Calculated properties

1. SrAg6O4 (Pnna): the study of doping limits (r2SCAN, against HSE06's band edges) n-type dopability limit below the conduction-band minimum (CBM) 0.26 eV, p-type doping limit above the VBM 0.07 eV, lower of the n-type and p-type doping limits 0.07 eV
2. SrLaPd (Cmcm): r2SCAN+rVV10 mass per unit volume 5.34 g/cm³, E_compound − E_competing phases 42 meV per atom, crystal binding energy relative to isolated atoms 4.03 eV atom⁻¹, DOS at EF 0.88 per eV per atom